Computed values

RuAl2 [I4/mmm, No. 139] (uniaxial strain ε = -0.75% along [110]) was studied in MACE-MPA-0 (machine-learned potential) (remark: without LO-TO splitting), where its top zone-centre optical mode equals 421 cm-1. stannite Cu2HgGeS4 [I-42m] (-0.75% uniaxial strain along [110]) was studied in MACE-MPA-0 (machine-learned potential) (remark: without LO-TO splitting), where its top zone-centre optical mode equals 328 cm-1. Within DFT (r2SCAN), V2In [I4/mmm, No. 139] (-2% (001) biaxial strain) (remark: without LO-TO splitting) is found to have a top zone-centre optical mode of 309 cm-1. ordered Ga0.2Al0.8N [Imm2, No. 44] was studied in r2SCAN+D3(BJ)-ATM (remark: without LO-TO splitting), where its top zone-centre optical mode equals 808 cm-1. MgSc2ZrN4 [I-42m, No. 121] was studied in DFT-PBEsol (remark: without LO-TO splitting), where its top zone-centre optical mode equals 686 cm-1. Cs2OsO2F4 [C2/m, No. 12] was studied in DFT (r2SCAN) (remark: without LO-TO splitting), where its top zone-centre optical mode equals 948 cm-1. CrBiO4 [C2/c, No. 15] was studied in PET-OMat-S (machine-learned potential) (remark: without LO-TO splitting), where its top zone-centre optical mode equals 713 cm-1. Within vdW-DF2, KLi2As [R-3m, No. 166] (remark: without LO-TO splitting) is found to have a top zone-centre optical mode of 404 cm-1.